DFT results

At the r2SCAN meta-GGA level, K3WS4 (Pnma, orthorhombic) shows a bulk elastic modulus of 19 GPa. At the r2SCAN+rVV10 level, NbXeF7 (P21/c, monoclinic) shows an energy above the lowest-energy combination of other phases of 16 meV per atom.